{"formula": "MoFe3Nb2", "sg": "R-3m", "xc": "r2SCAN", "density of states within about 0.2 eV of the Fermi energy [states/eV per atom]": 1.254}
{"formula": "Fe2USi2", "sg": "I4/mmm", "case": "+2.25% (001) biaxial strain, out-of-plane dimension fixed", "xc": "PBEsol", "minimum optical phonon frequency ω_min at the Γ point (imaginary modes negative) [cm⁻¹]": 90.86}